DFT results

* LaNiGa (P63/mmc), (11-20) surface, 4.3 Å film: DFT (r2SCAN) density of states within about 0.2 eV of the Fermi level 0.960 states/eV per atom